DFT results

Task: estimate the SevenNet-l3i5 (machine-learned potential) result for a neutral Ge antisite on the Si site (site 7 of 7) in Ti$_{3}$WGeSi$_{7}$ (P2) (relative to the pure elements, supercell of 36 atoms).
Answer: energy of formation 0.39 eV

Task: estimate the SOGGA result for a neutral Au vacancy (site 4 of 4) in La$_{3}$Au$_{8}$Al$_{3}$ (P$\bar{1}$) (relative to the pure elements, supercell of 28 atoms) (remark: doubtful: it includes the strain energy of another functional's geometry).
Answer: energy of formation 1.79 eV

Task: estimate the r²SCAN result for a neutral H interstitial in potassium hydride (Fm$\bar{3}$m) (potassium-rich, 32 atoms/cell).
Answer: energy of formation 1.99 eV

Q: What does HSE give for a neutral Ga antisite on the Sc site (site 2 of 2) in Sc$_{3}$GaAl$_{2}$N$_{6}$ (P$\bar{3}$m1) (relative to the pure elements, supercell of 48 atoms) (remark: doubtful: it includes the strain energy of another functional's geometry)?
A: The energy of formation is 4.04 eV.

Q: What does HSE give for a neutral Si vacancy (site 3 of 8) in Si$_{2}$CGe (Pm) (relative to the pure elements, supercell of 32 atoms) (remark: doubtful: it includes the strain energy of another functional's geometry)?
A: The energy of formation is 1.64 eV.

Q: What does rMS-RPBEl give for a neutral Ba vacancy in Ba6HfO8 (Fm-3m) (30-atom cell, from the pure elements) (remark: doubtful: it includes the strain energy of another functional's geometry)?
A: The energy of formation is 6.24 eV.

Task: estimate the HSE result for a neutral As vacancy in InAl3P3As (Cm) (48-atom cell, from the pure elements).
Answer: energy of formation 4.75 eV

Q: What does SOGGA11 give for a neutral S-on-Pb antisite (site 1 of 2) in PbSnSSe (Cm) (36-atom cell, from the pure elements) (remark: doubtful: it includes the strain energy of another functional's geometry)?
A: The energy of formation is 3.01 eV.